Simulation summary

At the r2SCAN on r2SCAN+rVV10 geometries level, an F atom (bonded to Xe) of intact adsorbed XeF2 on amorphous Al2O3 with 7.2 F per nm² (coverage 0.90 per nm²) (remark: one small patch, and a learned potential made the glass; the surface is metastable, as it has a lower form; at best metastable, as a reacted form is lower) shows a Bader charge of F (ground state) of -0.52 e.

At the r2SCAN on r2SCAN+rVV10 geometries level, an F atom (bonded to Si; accepting an H bond from O; one of 2 alike) of intact adsorbed SiF4 on HfO2 (amorphous, 6.7 surface OH per nm²) (adsorbate coverage of 0.84 per nm²) (remark: one small patch, and a learned potential made the glass) shows a Bader charge of F (ground state) of -0.85 e, a Bader charge of F (with the core hole, counting its charge) of -0.03 e, an adsorbate's gain of Bader electrons with the core hole (which overstates the charge transfer) of 0.14 and a range of the initial-state F 1s shifts over the like atoms (highest less lowest) of 0.05 eV.

According to r2SCAN on r2SCAN+rVV10 geometries, an F atom (in CHF2; bonded to C; one of 2 alike) of reacted CF2 (turned into CHF2 (with H from the slab, on C)) on amorphous SiO2 with 4.1 Si-CH3 groups/nm² (adsorbate coverage of 0.69 per nm²) (remark: one small patch, and a learned potential made the glass; other products may be lower) has a Bader charge of F (ground state) of -0.67 e, a Bader charge of F (with the core hole, counting its charge) of 0.07 e, an adsorbate's gain of Bader electrons with the core hole (which overstates the charge transfer) of 0.32 and a range of the initial-state F 1s shifts over the like atoms (highest less lowest) of 0.06 eV.

At the r2SCAN on r2SCAN+rVV10 geometries level, an F atom (bonded to Al of the surface; one of 2 alike) of reacted ClF3 (split into Cl (on Al and Ni) and 3 × F (on Al)) on bare, unpassivated (110) NiAl (adsorbate coverage of 1.08 per nm²) (remark: other products may be lower) shows a Bader charge of F (ground state) of -0.86 e, a Bader charge of F (with the core hole, counting its charge) of -0.07 e and an adsorbate's gain of Bader electrons with the core hole (which overstates the charge transfer) of 0.27.

According to r²SCAN, the H_i-F_O associate in anatase TiO2 (charge +2, atom: F with 3 Ti at 2.07 to 2.22 Å and 2 O at 2.48 Å, part of the defect) has a Bader charge of F (ground state) of -0.77 e.

At the r2SCAN on r2SCAN+rVV10 geometries level, an F atom (in F5Mo; bonded to Mo) of reacted MoF6 (split into F5Mo (on Co) and F (on Co)) on adsorbate-free Co(0001) (adsorbate coverage of 1.19 per nm²) (remark: other products may be lower) shows a Bader charge of F (ground state) of -0.56 e, a Bader charge of F (with the core hole, counting its charge) of 0.03 e and an adsorbate's gain of Bader electrons with the core hole (which overstates the charge transfer) of 0.88.

According to r2SCAN on r2SCAN+rVV10 geometries, an F atom (in FSi; bonded to Si) of reacted SiF2 (split into FSi (on Ni and Si) and F (on Si)) on bare Pnma-NiSi(010) (shortest cell edge along b) (adsorbate coverage of 0.89 per nm²) (remark: the thin slab distorts; the surface is metastable, as it has a lower form; other products may be lower) has a Bader charge of F (ground state) of -0.85 e, a Bader charge of F (with the core hole, counting its charge) of -0.08 e and an adsorbate's gain of Bader electrons with the core hole (which overstates the charge transfer) of 0.96.

According to r2SCAN on r2SCAN+rVV10 geometries, an F atom (bonded to B, and to Ga of the surface) of intact adsorbed BF3 on amorphous InGaZnO4 with 6.9 OH per nm² (coverage 0.86 per nm²) (remark: one small patch, and a learned potential made the glass; the surface is metastable, as it has a lower form; partly dissociated, with a bond stretched by over 18%; a bond of the surface opens) has a Bader charge of F (ground state) of -0.80 e, a Bader charge of F (with the core hole, counting its charge) of -0.03 e and an adsorbate's gain of Bader electrons with the core hole (which overstates the charge transfer) of 0.20.